Computed values

Compound & Space group & Functional & Remark & Result \\
\hline
tetragonal BeSe$_{2}$Zn & I$\bar{4}$2d & r²SCAN & - & lattice thermal conductivity along the a axis at 300 K from the Boltzmann transport equation with r2SCAN 17.78 W/mK; component of the lattice thermal conductivity tensor along b at 300 K (DFT-r2SCAN, BTE) 17.78 W/mK; κ$_{ph}$ ∥ c (300 K, BTE, r2SCAN) 18.13 W/mK; thermal-conductivity-weighted median phonon mean free path at 300 K from r2SCAN BTE calculations 171.1 nm; isotopically pure average lattice thermal conductivity at 300 K (r2SCAN, BTE) 19.16 W/mK; τ$_{4ph}$⁻¹/τ$_{tot}$⁻¹ for heat-carrying modes (r2SCAN-BTE, T = 300 K) 7.5 % \\
monoclinic O$_{7}$Sc$_{2}$Ti$_{2}$ & C2/m & r²SCAN & - & lattice thermal conductivity along the a axis at 300 K from the Boltzmann transport equation with r2SCAN 7.76 W/mK; component of the lattice thermal conductivity tensor along b at 300 K (DFT-r2SCAN, BTE) 6.42 W/mK; κ$_{ph}$ ∥ c (300 K, BTE, r2SCAN) 6.64 W/mK; thermal-conductivity-weighted median phonon mean free path at 300 K from r2SCAN BTE calculations 42.5 nm; isotopically pure average lattice thermal conductivity at 300 K (r2SCAN, BTE) 6.94 W/mK; τ$_{4ph}$⁻¹/τ$_{tot}$⁻¹ for heat-carrying modes (r2SCAN-BTE, T = 300 K) 13.0 % \\
double perovskite CaO$_{6}$Sr$_{2}$Te & - & r²SCAN & - & lattice thermal conductivity along the a axis at 300 K from the Boltzmann transport equation with r2SCAN 2.64 W/mK; component of the lattice thermal conductivity tensor along b at 300 K (DFT-r2SCAN, BTE) 2.50 W/mK; κ$_{ph}$ ∥ c (300 K, BTE, r2SCAN) 2.86 W/mK; thermal-conductivity-weighted median phonon mean free path at 300 K from r2SCAN BTE calculations 27.9 nm; isotopically pure average lattice thermal conductivity at 300 K (r2SCAN, BTE) 2.70 W/mK; τ$_{4ph}$⁻¹/τ$_{tot}$⁻¹ for heat-carrying modes (r2SCAN-BTE, T = 300 K) 12.0 % \\
SrY2Se4 & Pnma & r2SCAN+rVV10 & - & lattice thermal conductivity along the a axis at 300 K from the Boltzmann transport equation with r2SCAN 1.24 W/mK; component of the lattice thermal conductivity tensor along b at 300 K (DFT-r2SCAN, BTE) 3.37 W/mK; κ$_{ph}$ ∥ c (300 K, BTE, r2SCAN) 1.72 W/mK; thermal-conductivity-weighted median phonon mean free path at 300 K from r2SCAN BTE calculations 15.9 nm; isotopically pure average lattice thermal conductivity at 300 K (r2SCAN, BTE) 2.14 W/mK; τ$_{4ph}$⁻¹/τ$_{tot}$⁻¹ for heat-carrying modes (r2SCAN-BTE, T = 300 K) 13.3 % \\
rhombohedral Mg$_{2}$SeTe & R3m & r²SCAN & - & lattice thermal conductivity along the a axis at 300 K from the Boltzmann transport equation with r2SCAN 14.13 W/mK; component of the lattice thermal conductivity tensor along b at 300 K (DFT-r2SCAN, BTE) 14.13 W/mK; κ$_{ph}$ ∥ c (300 K, BTE, r2SCAN) 11.32 W/mK; thermal-conductivity-weighted median phonon mean free path at 300 K from r2SCAN BTE calculations 98.1 nm; isotopically pure average lattice thermal conductivity at 300 K (r2SCAN, BTE) 14.01 W/mK; four-phonon contribution to the total scattering rate of heat-carrying phonons at 300 K (r2SCAN) 14.7 % \\
tetragonal As$_{4}$Be$_{2}$PbSi & I$\bar{4}$ & r²SCAN & without scattering by electrons & lattice thermal conductivity along the a axis at 300 K from the Boltzmann transport equation with r2SCAN 24.00 W/mK; component of the lattice thermal conductivity tensor along b at 300 K (DFT-r2SCAN, BTE) 24.00 W/mK; κ$_{ph}$ ∥ c (300 K, BTE, r2SCAN) 19.61 W/mK; isotopically pure average lattice thermal conductivity at 300 K (r2SCAN, BTE) 22.64 W/mK; r2SCAN Boltzmann-transport lattice thermal conductivity κ$_{l}$ along the best-conducting direction at 300 K 24.00 W/mK \\
CuPt-ordered GaInP$_{2}$ & - & r²SCAN & - & lattice thermal conductivity along the a axis at 300 K from the Boltzmann transport equation with r2SCAN 45.66 W/mK; component of the lattice thermal conductivity tensor along b at 300 K (DFT-r2SCAN, BTE) 45.66 W/mK; κ$_{ph}$ ∥ c (300 K, BTE, r2SCAN) 42.27 W/mK; thermal-conductivity-weighted median phonon mean free path at 300 K from r2SCAN BTE calculations 332.8 nm; isotopically pure average lattice thermal conductivity at 300 K (r2SCAN, BTE) 45.72 W/mK; τ$_{4ph}$⁻¹/τ$_{tot}$⁻¹ for heat-carrying modes (r2SCAN-BTE, T = 300 K) 20.1 % \\
rhombohedral Bi$_{2}$CaTe$_{4}$ & R$\bar{3}$m & r2SCAN+rVV10 & - & lattice thermal conductivity along the a axis at 300 K from the Boltzmann transport equation with r2SCAN 2.77 W/mK; component of the lattice thermal conductivity tensor along b at 300 K (DFT-r2SCAN, BTE) 2.77 W/mK; κ$_{ph}$ ∥ c (300 K, BTE, r2SCAN) 0.84 W/mK; thermal-conductivity-weighted median phonon mean free path at 300 K from r2SCAN BTE calculations 29.1 nm; isotopically pure average lattice thermal conductivity at 300 K (r2SCAN, BTE) 2.14 W/mK; τ$_{4ph}$⁻¹/τ$_{tot}$⁻¹ for heat-carrying modes (r2SCAN-BTE, T = 300 K) 9.0 % \\
triclinic In$_{3}$SbSe$_{6}$ & P$\bar{1}$ & r2SCAN+rVV10 & - & lattice thermal conductivity along the a axis at 300 K from the Boltzmann transport equation with r2SCAN 1.24 W/mK; component of the lattice thermal conductivity tensor along b at 300 K (DFT-r2SCAN, BTE) 0.56 W/mK; κ$_{ph}$ ∥ c (300 K, BTE, r2SCAN) 0.44 W/mK; thermal-conductivity-weighted median phonon mean free path at 300 K from r2SCAN BTE calculations 8.0 nm; isotopically pure average lattice thermal conductivity at 300 K (r2SCAN, BTE) 0.73 W/mK; τ$_{4ph}$⁻¹/τ$_{tot}$⁻¹ for heat-carrying modes (r2SCAN-BTE, T = 300 K) 14.0 % \\
triclinic Ta$_{2}$Te$_{9}$ & P$\bar{1}$ & r2SCAN+rVV10 & - & lattice thermal conductivity along the a axis at 300 K from the Boltzmann transport equation with r2SCAN 0.98 W/mK; component of the lattice thermal conductivity tensor along b at 300 K (DFT-r2SCAN, BTE) 0.74 W/mK; κ$_{ph}$ ∥ c (300 K, BTE, r2SCAN) 0.75 W/mK; thermal-conductivity-weighted median phonon mean free path at 300 K from r2SCAN BTE calculations 27.0 nm; isotopically pure average lattice thermal conductivity at 300 K (r2SCAN, BTE) 0.92 W/mK; τ$_{4ph}$⁻¹/τ$_{tot}$⁻¹ for heat-carrying modes (r2SCAN-BTE, T = 300 K) 13.6 % \\
tetragonal Ba$_{4}$O$_{10}$Zr$_{3}$ & I4/mmm & r²SCAN & - & lattice thermal conductivity along the a axis at 300 K from the Boltzmann transport equation with r2SCAN 3.54 W/mK; component of the lattice thermal conductivity tensor along b at 300 K (DFT-r2SCAN, BTE) 3.54 W/mK; κ$_{ph}$ ∥ c (300 K, BTE, r2SCAN) 2.06 W/mK; thermal-conductivity-weighted median phonon mean free path at 300 K from r2SCAN BTE calculations 2.9 nm; isotopically pure average lattice thermal conductivity at 300 K (r2SCAN, BTE) 3.06 W/mK; τ$_{4ph}$⁻¹/τ$_{tot}$⁻¹ for heat-carrying modes (r2SCAN-BTE, T = 300 K) 19.8 % \\
rhombohedral HgMgTe$_{2}$ & R3m & r²SCAN & - & lattice thermal conductivity along the a axis at 300 K from the Boltzmann transport equation with r2SCAN 2.01 W/mK; component of the lattice thermal conductivity tensor along b at 300 K (DFT-r2SCAN, BTE) 2.01 W/mK; κ$_{ph}$ ∥ c (300 K, BTE, r2SCAN) 1.32 W/mK; thermal-conductivity-weighted median phonon mean free path at 300 K from r2SCAN BTE calculations 22.6 nm; isotopically pure average lattice thermal conductivity at 300 K (r2SCAN, BTE) 1.80 W/mK; τ$_{4ph}$⁻¹/τ$_{tot}$⁻¹ for heat-carrying modes (r2SCAN-BTE, T = 300 K) 31.0 % \\